DFT results

r²SCAN predicts that GaNb5P2 (space group I4/mcm) has a Re(ε) at 633 nm of -0.54 and an imaginary relative permittivity (2nk) at 633 nm of 23.